Simulation summary

With rev-vdW-DF2//r²SCAN+rVV10, we obtain for the reaction AlMe3 → AlMe2* + Me* (AlMe3 = trimethylaluminium) at a full inhibitor layer of (dimethylamino)trimethylsilane (bound by SiMe3(NMe2) → SiC5H14N* + ½ H2; 1.9 per nm²), less one molecule per cell, on bare Ru(0001) (1.57 nm² cell) (remark: not checked against measurements; from a constrained structure, not a true saddle) a transition-state level, with the zero of energy at the separated reactants of -1.89 eV.

With binary-encounter-Bethe (BEB) theory on Hartree-Fock orbitals with an ωB97M-V threshold, we obtain for gaseous IrHF3 (name: trifluorohydridoiridium) (remark: not checked against measurements; its ionization threshold is unsure; Hartree-Fock's electronic state may differ from DFT's) a total ionization cross section at an incident electron energy of 100 eV of 7.57 Å², a total ionization cross section at an incident electron energy of 200 eV of 6.93 Å², a total ionization cross section at an incident electron energy of 500 eV of 4.57 Å² and a total ionization cross section at an incident electron energy of 1000 eV of 2.91 Å².